Relaxed structures from a DFT study of these cases:
- a large monolayer island on the (0001) surface of Ti (P63/mmc); unreconstructed
- the close-packed steps (A and B in turn) on the (0001) surface of Ti (P63/mmc); unreconstructed, one layer high
- the open step along [1-100] on the (0001) surface of Ti (P63/mmc); unreconstructed, one layer high

They can include metastable forms, forms that only their symmetry keeps from distorting, and reference structures, such as a clean host or a free molecule. Many lattices were held, and may come from another functional.

A slab (86 Ti atoms), relaxed in PBEsol:
86
Lattice="2.8997 0 0 1.4499 28.0022 0 0 0 29.4" pbc="T T F"
Ti 2.175 11.203 6.305
Ti 2.175 24.549 6.296
Ti 0.725 13.529 6.576
Ti 3.625 26.98 6.564
Ti 0.725 1.651 6.915
Ti 2.175 16.166 7.019
Ti 2.175 4.138 7.323
Ti 3.625 18.634 7.358
Ti 0.725 6.723 7.688
Ti 2.175 21.234 7.72
Ti 2.175 9.203 8.181
Ti 3.625 23.623 8.313
Ti 0.725 11.61 8.55
Ti 2.175 26.084 8.638
Ti 2.175 14.164 8.806
Ti 2.175 0.512 8.886
Ti 0.725 2.991 9.298
Ti 3.625 16.649 9.256
Ti 2.175 19.15 9.588
Ti 2.175 5.503 9.661
Ti 3.625 21.56 10.077
Ti 0.725 7.962 10.153
Ti 2.175 10.409 10.706
Ti 2.175 24.036 10.692
Ti 0.725 12.921 11.043
Ti 3.625 26.515 11.034
Ti 0.725 0.977 11.364
Ti 2.175 15.393 11.438
Ti 2.175 3.47 11.749
Ti 3.625 17.883 11.812
Ti 0.725 5.935 12.163
Ti 2.175 20.344 12.245
Ti 2.175 8.401 12.634
Ti 3.625 22.793 12.723
Ti 0.725 10.894 13.074
Ti 2.175 25.295 13.155
Ti 2.175 13.368 13.418
Ti 3.625 27.786 13.508
Ti 3.625 15.841 13.827
Ti 0.725 2.258 13.869
Ti 2.175 18.32 14.2
Ti 2.175 4.744 14.262
Ti 0.725 7.213 14.734
Ti 3.625 20.789 14.666
Ti 2.175 23.258 15.138
Ti 2.175 9.682 15.2
Ti 3.625 25.744 15.531
Ti 0.725 12.161 15.573
Ti 0.725 0.216 15.892
Ti 2.175 14.634 15.982
Ti 2.175 2.707 16.245
Ti 3.625 17.108 16.326
Ti 0.725 5.209 16.677
Ti 2.175 19.601 16.766
Ti 2.175 7.658 17.155
Ti 3.625 22.067 17.237
Ti 0.725 10.119 17.588
Ti 2.175 24.533 17.651
Ti 2.175 12.609 17.962
Ti 3.625 27.026 18.036
Ti 0.725 1.487 18.366
Ti 3.625 15.081 18.357
Ti 2.175 3.966 18.708
Ti 2.175 17.593 18.694
Ti 3.625 20.04 19.247
Ti 0.725 6.442 19.323
Ti 2.175 22.499 19.739
Ti 2.175 8.852 19.812
Ti 0.725 11.354 20.144
Ti 3.625 25.011 20.102
Ti 2.175 27.49 20.514
Ti 2.175 13.838 20.594
Ti 2.175 1.918 20.762
Ti 3.625 16.392 20.85
Ti 0.725 4.379 21.087
Ti 2.175 18.799 21.219
Ti 2.175 6.768 21.68
Ti 3.625 21.279 21.712
Ti 0.725 9.368 22.042
Ti 2.175 23.864 22.077
Ti 2.175 11.836 22.381
Ti 3.625 26.351 22.485
Ti 0.725 1.022 22.836
Ti 3.625 14.473 22.824
Ti 2.175 3.453 23.104
Ti 2.175 16.799 23.095

A slab (62 Ti atoms), relaxed in PBEsol:
62
Lattice="2.8997 0 0 1.4499 28.0022 0 0 0 24.4" pbc="T T F"
Ti 0.725 11.38 6.27
Ti 2.175 26.048 6.291
Ti 2.175 13.819 6.517
Ti 2.175 0.377 6.557
Ti 3.625 16.514 6.855
Ti 0.725 3.021 6.964
Ti 2.175 5.507 7.321
Ti 2.175 19.026 7.279
Ti 0.725 8.101 7.702
Ti 3.625 21.591 7.678
Ti 2.175 24.058 8.176
Ti 2.175 10.477 8.299
Ti 3.625 26.465 8.533
Ti 0.725 12.932 8.595
Ti 0.725 1.029 8.777
Ti 2.175 15.366 8.821
Ti 2.175 3.518 9.191
Ti 3.625 17.855 9.227
Ti 0.725 6.01 9.56
Ti 2.175 20.367 9.648
Ti 2.175 8.409 10.069
Ti 3.625 22.817 10.162
Ti 0.725 10.881 10.684
Ti 2.175 25.253 10.698
Ti 2.175 13.36 10.991
Ti 3.625 27.773 11.03
Ti 3.625 15.833 11.28
Ti 0.725 2.246 11.361
Ti 2.175 18.36 11.698
Ti 2.175 4.766 11.774
Ti 0.725 7.211 12.236
Ti 3.625 20.792 12.164
Ti 2.175 23.236 12.626
Ti 2.175 9.642 12.702
Ti 3.625 25.756 13.039
Ti 0.725 12.169 13.12
Ti 0.725 0.229 13.37
Ti 2.175 14.643 13.409
Ti 2.175 2.75 13.702
Ti 3.625 17.121 13.716
Ti 0.725 5.185 14.238
Ti 2.175 19.594 14.331
Ti 2.175 7.635 14.752
Ti 3.625 21.992 14.84
Ti 0.725 10.147 15.173
Ti 2.175 24.484 15.209
Ti 2.175 12.636 15.579
Ti 3.625 26.973 15.623
Ti 3.625 15.07 15.805
Ti 0.725 1.537 15.867
Ti 2.175 17.525 16.101
Ti 2.175 3.944 16.224
Ti 0.725 6.412 16.722
Ti 3.625 19.901 16.698
Ti 2.175 8.976 17.121
Ti 2.175 22.495 17.079
Ti 3.625 24.981 17.436
Ti 0.725 11.488 17.545
Ti 2.175 27.625 17.843
Ti 2.175 14.183 17.883
Ti 2.175 1.954 18.109
Ti 3.625 16.622 18.13

A slab (54 Ti atoms), relaxed in PBEsol:
54
Lattice="5.0224 0 0 2.5112 11.1388 0 0 0 27.8" pbc="T T F"
Ti 1.998 7.531 6.33
Ti 2.786 2.46 6.45
Ti 4.54 8.818 6.673
Ti 5.408 3.946 6.934
Ti 7.093 10.164 7.103
Ti 2.877 5.131 7.531
Ti 2.154 0.307 7.997
Ti 5.3 6.527 8.014
Ti 4.55 1.737 8.319
Ti 3.023 8.012 8.744
Ti 2.039 2.964 8.965
Ti 5.557 9.126 9.164
Ti 4.614 4.362 9.556
Ti 2.822 10.605 9.782
Ti 2.064 5.7 10.14
Ti 2.951 0.774 10.582
Ti 4.641 6.935 10.804
Ti 5.446 2.031 11.07
Ti 2.107 8.337 11.427
Ti 2.893 3.412 11.651
Ti 4.573 9.607 11.886
Ti 5.459 4.71 12.265
Ti 7.184 10.933 12.548
Ti 2.913 6.015 12.824
Ti 2.089 1.171 13.235
Ti 5.412 7.385 13.445
Ti 4.553 2.445 13.718
Ti 2.981 8.694 14.082
Ti 2.122 3.754 14.355
Ti 5.445 9.968 14.565
Ti 4.62 5.123 14.976
Ti 0.35 0.206 15.252
Ti 2.074 6.428 15.535
Ti 2.961 1.532 15.914
Ti 4.64 7.726 16.149
Ti 5.426 2.802 16.373
Ti 2.088 9.108 16.73
Ti 2.893 4.203 16.996
Ti 4.582 10.365 17.218
Ti 5.47 5.439 17.66
Ti 4.712 0.534 18.018
Ti 2.92 6.777 18.244
Ti 1.976 2.013 18.636
Ti 5.494 8.175 18.835
Ti 4.511 3.127 19.056
Ti 2.983 9.402 19.481
Ti 2.234 4.612 19.786
Ti 5.38 10.832 19.803
Ti 4.657 6.008 20.269
Ti 0.441 0.975 20.697
Ti 2.126 7.193 20.866
Ti 2.993 2.32 21.127
Ti 4.748 8.679 21.35
Ti 5.535 3.608 21.47

A slab (40 Ti atoms), relaxed in PBEsol:
40
Lattice="5.0224 0 0 2.5112 11.1388 0 0 0 23.7" pbc="T T F"
Ti 0.795 0.976 6.263
Ti 4.15 7.248 6.486
Ti 3.314 2.275 6.733
Ti 6.734 8.616 7
Ti 0.828 3.623 7.166
Ti 4.174 9.856 7.623
Ti 3.399 5.016 7.908
Ti 4.166 0.081 8.102
Ti 5.818 6.378 8.354
Ti 1.715 1.457 8.728
Ti 3.321 7.61 9.018
Ti 4.229 2.758 9.235
Ti 5.868 9.007 9.583
Ti 1.67 4.135 9.798
Ti 3.336 10.278 10.249
Ti 4.193 5.325 10.544
Ti 3.38 0.441 10.845
Ti 1.62 6.701 11.137
Ti 0.845 1.846 11.418
Ti 4.216 8.048 11.725
Ti 3.318 3.091 11.975
Ti 6.688 9.293 12.282
Ti 5.914 4.438 12.563
Ti 4.154 10.698 12.855
Ti 3.341 5.814 13.156
Ti 4.198 0.86 13.451
Ti 5.864 7.004 13.902
Ti 1.666 2.132 14.117
Ti 3.305 8.381 14.465
Ti 4.213 3.529 14.682
Ti 5.819 9.682 14.972
Ti 1.716 4.761 15.346
Ti 3.368 11.058 15.598
Ti 4.134 6.122 15.792
Ti 3.36 1.282 16.077
Ti 6.705 7.515 16.534
Ti 0.799 2.523 16.7
Ti 4.22 8.863 16.967
Ti 3.383 3.891 17.214
Ti 6.738 10.163 17.437

A slab (70 Ti atoms), relaxed in PBEsol:
70
Lattice="5.0224 0 0 2.5112 13.8325 0 0 0 28.6" pbc="T T F"
Ti 5.827 7.462 6.186
Ti 4.236 1.24 6.433
Ti 3.314 8.786 6.683
Ti 1.701 2.562 6.87
Ti 5.853 10.14 6.996
Ti 4.197 3.97 7.151
Ti 3.347 11.665 7.389
Ti 1.662 5.44 7.79
Ti 5.883 13.063 8.044
Ti 4.253 6.731 8.177
Ti 0.794 0.537 8.435
Ti 1.628 8.1 8.668
Ti 3.352 1.935 8.882
Ti 4.178 9.626 9.084
Ti 0.805 3.336 9.305
Ti 6.737 10.909 9.486
Ti 3.359 4.659 9.763
Ti 4.151 12.261 10.011
Ti 5.875 5.975 10.417
Ti 6.666 13.601 10.638
Ti 3.371 7.377 10.82
Ti 1.654 1.157 11.09
Ti 5.87 8.763 11.303
Ti 4.205 2.541 11.549
Ti 3.322 10.129 11.768
Ti 1.693 3.838 12.022
Ti 5.843 11.447 12.234
Ti 4.139 5.25 12.502
Ti 3.39 12.847 12.719
Ti 1.693 6.643 12.99
Ti 3.339 0.416 13.221
Ti 4.198 7.978 13.423
Ti 0.821 1.736 13.716
Ti 6.692 9.351 13.94
Ti 3.345 3.118 14.186
Ti 4.188 10.715 14.414
Ti 0.842 4.481 14.66
Ti 6.712 12.096 14.884
Ti 3.336 5.854 15.177
Ti 4.195 13.417 15.379
Ti 5.841 7.19 15.61
Ti 4.144 0.985 15.881
Ti 3.395 8.583 16.098
Ti 1.691 2.386 16.366
Ti 5.84 9.994 16.578
Ti 4.212 3.704 16.832
Ti 3.328 11.292 17.051
Ti 1.663 5.069 17.297
Ti 5.879 12.675 17.51
Ti 4.163 6.456 17.78
Ti 0.868 0.232 17.962
Ti 1.659 7.857 18.183
Ti 3.382 1.572 18.589
Ti 4.174 9.174 18.837
Ti 0.797 2.924 19.114
Ti 6.729 10.497 19.295
Ti 3.356 4.207 19.516
Ti 4.182 11.898 19.718
Ti 5.905 5.733 19.932
Ti 6.739 13.296 20.165
Ti 3.28 7.101 20.423
Ti 1.65 0.77 20.556
Ti 5.872 8.392 20.81
Ti 4.187 2.167 21.211
Ti 3.336 9.863 21.449
Ti 1.681 3.693 21.604
Ti 5.833 11.27 21.73
Ti 4.22 5.046 21.917
Ti 3.298 12.592 22.167
Ti 1.707 6.37 22.414

A slab (50 Ti atoms), relaxed in PBEsol:
50
Lattice="5.0224 0 0 2.5112 13.8325 0 0 0 23.8" pbc="T T F"
Ti 0.81 0.43 6.189
Ti 1.73 8.088 6.455
Ti 3.328 1.771 6.707
Ti 4.238 9.406 6.872
Ti 0.819 3.127 6.993
Ti 6.701 10.791 7.148
Ti 3.36 4.632 7.402
Ti 4.166 12.258 7.819
Ti 5.892 6.038 8.029
Ti 6.756 13.527 8.172
Ti 3.329 7.356 8.41
Ti 1.605 1.094 8.66
Ti 5.853 8.75 8.916
Ti 4.189 2.612 9.118
Ti 3.287 10.14 9.299
Ti 1.717 3.888 9.487
Ti 5.879 11.456 9.766
Ti 4.162 5.27 10.015
Ti 3.352 12.812 10.454
Ti 1.664 6.569 10.629
Ti 3.337 0.347 10.791
Ti 4.13 7.986 11.099
Ti 0.897 1.752 11.321
Ti 1.711 9.406 11.582
Ti 3.304 3.174 11.782
Ti 4.23 10.658 12.018
Ti 5.823 4.427 12.218
Ti 6.636 12.081 12.479
Ti 3.404 5.847 12.701
Ti 4.196 13.485 13.009
Ti 5.87 7.263 13.171
Ti 4.182 1.02 13.346
Ti 3.371 8.562 13.785
Ti 1.655 2.377 14.034
Ti 5.817 9.945 14.313
Ti 4.246 3.692 14.501
Ti 3.345 11.22 14.682
Ti 1.68 5.082 14.884
Ti 5.928 12.739 15.14
Ti 4.205 6.477 15.39
Ti 0.777 0.306 15.628
Ti 1.642 7.794 15.771
Ti 3.367 1.574 15.981
Ti 4.174 9.201 16.398
Ti 0.833 3.042 16.652
Ti 6.715 10.705 16.807
Ti 3.295 4.427 16.928
Ti 4.206 12.062 17.093
Ti 5.803 5.744 17.345
Ti 6.723 13.402 17.611

A slab (86 Ti atoms), relaxed in PBEsol:
86
Lattice="5.0224 0 0 2.5112 16.5958 0 0 0 29" pbc="T T F"
Ti 4.585 7.598 6.187
Ti 0.443 0.027 6.367
Ti 2.084 8.978 6.579
Ti 2.959 1.431 6.787
Ti 4.574 10.337 6.874
Ti 0.443 2.779 7.018
Ti 2.104 11.862 7.204
Ti 2.945 4.318 7.339
Ti 4.571 13.348 7.533
Ti 5.426 5.735 7.943
Ti 7.129 14.749 8.122
Ti 3.005 7.073 8.237
Ti 4.545 16.083 8.404
Ti 5.42 8.437 8.61
Ti 4.65 0.861 8.797
Ti 2.87 9.947 8.975
Ti 2.092 2.397 9.162
Ti 5.438 11.368 9.258
Ti 4.566 3.669 9.475
Ti 2.934 12.677 9.688
Ti 2.158 5.068 9.927
Ti 5.38 14.074 10.109
Ti 4.634 6.447 10.508
Ti 2.912 15.443 10.674
Ti 2.1 7.841 10.838
Ti 2.916 0.251 11.008
Ti 4.618 9.256 11.187
Ti 0.399 1.653 11.414
Ti 2.091 10.654 11.603
Ti 2.964 3.063 11.815
Ti 4.573 12.046 11.966
Ti 5.472 4.383 12.179
Ti 2.079 13.389 12.373
Ti 2.877 5.82 12.613
Ti 4.644 14.826 12.801
Ti 5.462 7.258 13.054
Ti 7.092 16.238 13.213
Ti 2.957 8.596 13.375
Ti 2.09 1.007 13.565
Ti 5.418 10.022 13.753
Ti 4.622 2.417 14.019
Ti 2.934 11.415 14.22
Ti 2.077 3.807 14.424
Ti 5.456 12.789 14.576
Ti 4.6 5.181 14.78
Ti 2.912 14.179 14.981
Ti 2.116 6.574 15.247
Ti 5.444 15.588 15.435
Ti 4.577 8 15.625
Ti 0.442 0.358 15.787
Ti 2.071 9.337 15.946
Ti 2.89 1.77 16.199
Ti 4.656 10.776 16.387
Ti 5.455 3.207 16.627
Ti 2.062 12.212 16.821
Ti 2.961 4.55 17.034
Ti 4.57 13.533 17.185
Ti 5.443 5.942 17.397
Ti 7.134 14.943 17.586
Ti 2.916 7.34 17.813
Ti 4.617 16.345 17.992
Ti 5.434 8.755 18.162
Ti 4.622 1.152 18.326
Ti 2.899 10.149 18.492
Ti 2.154 2.522 18.891
Ti 5.375 11.528 19.073
Ti 4.6 3.919 19.312
Ti 2.968 12.927 19.525
Ti 2.096 5.228 19.742
Ti 5.442 14.199 19.838
Ti 4.663 6.649 20.025
Ti 2.884 15.735 20.203
Ti 2.113 8.159 20.39
Ti 2.988 0.513 20.596
Ti 4.529 9.523 20.763
Ti 0.405 1.847 20.878
Ti 2.107 10.86 21.057
Ti 2.963 3.248 21.467
Ti 4.589 12.277 21.661
Ti 5.43 4.734 21.796
Ti 7.09 13.817 21.982
Ti 2.96 6.259 22.126
Ti 4.574 15.165 22.213
Ti 5.45 7.618 22.421
Ti 7.09 16.569 22.633
Ti 2.948 8.998 22.813

A slab (62 Ti atoms), relaxed in PBEsol:
62
Lattice="5.0224 0 0 2.5112 16.5958 0 0 0 24.2" pbc="T T F"
Ti 4.566 15.986 6.188
Ti 5.462 8.394 6.374
Ti 4.586 0.754 6.574
Ti 2.956 9.801 6.787
Ti 2.069 2.128 6.878
Ti 5.465 11.153 7.031
Ti 4.606 3.653 7.212
Ti 2.944 12.686 7.34
Ti 2.067 5.115 7.534
Ti 5.423 14.104 7.919
Ti 4.623 6.519 8.132
Ti 2.998 15.442 8.242
Ti 2.042 7.846 8.397
Ti 2.911 0.208 8.605
Ti 4.654 9.23 8.796
Ti 0.359 1.719 8.956
Ti 2.102 10.761 9.164
Ti 2.931 3.139 9.273
Ti 4.564 12.055 9.485
Ti 5.464 4.451 9.697
Ti 2.133 13.431 9.922
Ti 2.876 5.833 10.114
Ti 4.642 14.786 10.51
Ti 5.431 7.213 10.697
Ti 7.116 16.213 10.847
Ti 2.934 8.597 10.995
Ti 2.091 1.003 11.174
Ti 5.4 10.02 11.425
Ti 4.633 2.419 11.599
Ti 2.973 11.448 11.813
Ti 2.053 3.846 11.989
Ti 5.481 12.749 12.211
Ti 4.56 5.148 12.387
Ti 2.901 14.177 12.601
Ti 2.133 6.576 12.775
Ti 5.443 15.593 13.026
Ti 4.6 7.998 13.205
Ti 0.417 0.383 13.353
Ti 2.102 9.383 13.503
Ti 2.892 1.809 13.69
Ti 4.658 10.763 14.086
Ti 5.401 3.164 14.278
Ti 2.07 12.145 14.503
Ti 2.97 4.541 14.715
Ti 4.603 13.456 14.927
Ti 5.432 5.835 15.036
Ti 7.175 14.877 15.244
Ti 2.88 7.366 15.404
Ti 4.623 16.387 15.595
Ti 5.492 8.75 15.803
Ti 4.536 1.154 15.958
Ti 2.911 10.077 16.068
Ti 2.111 2.491 16.281
Ti 5.466 11.481 16.666
Ti 4.59 3.909 16.86
Ti 2.927 12.943 16.988
Ti 2.068 5.443 17.169
Ti 5.465 14.468 17.322
Ti 4.578 6.795 17.413
Ti 2.947 15.842 17.626
Ti 2.072 8.201 17.826
Ti 2.968 0.61 18.012
